Within r2SCANh, Ag31Cu(SO4)8Te8 (No. 1) is found to have a formation energy of -0.78 eV atom⁻¹.
RaMg2As2 (P-3m1) was studied in r2SCAN, where its formation energy equals -1.08 eV atom⁻¹.
full-Heusler Ni2HfSn (Fm-3m) was studied in r2SCAN, where its formation energy equals -0.47 eV atom⁻¹.
Hf9C4N6 (Cmcm) was studied in r2SCAN, where its formation energy equals -1.56 eV atom⁻¹.
ScMgB3 (No. 166) was studied in r2SCAN+rVV10, where its formation energy equals -0.60 eV atom⁻¹.
Within r2SCAN, beta-Cd3TeO6 is found to have a formation energy of -1.31 eV atom⁻¹.
Within r2SCAN+rVV10, Ta9S (P4/mmm) is found to have a formation energy of -0.20 eV atom⁻¹.
Within r2SCAN+rVV10, rock-salt LuN is found to have a formation energy of -2.16 eV atom⁻¹. Measurements on it find a formation enthalpy of -339 kJ/mol (rock salt).
Within r2SCAN, AuTaO4 (No. 13) is found to have a formation energy of -1.77 eV atom⁻¹.
Within r2SCAN+rVV10, Zr4NbMo12SbO48 (No. 143) is found to have a formation energy of -2.39 eV atom⁻¹.
Within r2SCAN, Na2Ti5O10 (No. 63) is found to have a formation energy of -3.03 eV atom⁻¹.
Within r2SCAN, ZnAl2GeAs4 (I-42m) is found to have a formation energy of -0.42 eV atom⁻¹.
Within r2SCAN, MnCo2Si2 (No. 164) is found to have a formation energy of -0.31 eV atom⁻¹.
Within r2SCAN, LiCu2BeAlTe4 (No. 62) is found to have a formation energy of -0.43 eV atom⁻¹.
Within r2SCAN+rVV10, Ge7Se12F4 (No. 81) is found to have a formation energy of -0.78 eV atom⁻¹.
Ti3Te2O12 (No. 147) was studied in r2SCAN, where its formation energy equals -2.11 eV atom⁻¹.
Zn2P2Se6 (No. 12) was studied in vdW-DF3-opt2, where its formation energy equals -0.27 eV atom⁻¹.
Within HSE06, Cs3Cu2AlSn2S8 (P422) is found to have a formation energy of -0.91 eV atom⁻¹.
Within HSE06+D3, Y2Te3 (No. 166) is found to have a formation energy of -1.61 eV atom⁻¹.
TiMo2Al (No. 216) was studied in r2SCAN, where its formation energy equals -0.22 eV atom⁻¹.
Within r2SCAN+rVV10, Ba6Sc2HfNbO12Br2 (P4mm) is found to have a formation energy of -3.33 eV atom⁻¹.
Ga5AlO9 (No. 147) was studied in r2SCAN+rVV10, where its formation energy equals -2.34 eV atom⁻¹.
Within r2SCAN, hexagonal Mn3Sn (No. 194) is found to have a formation energy of -0.04 eV atom⁻¹.
Within r2SCAN, InAl2N3 (No. 9) is found to have a formation energy of -1.08 eV atom⁻¹.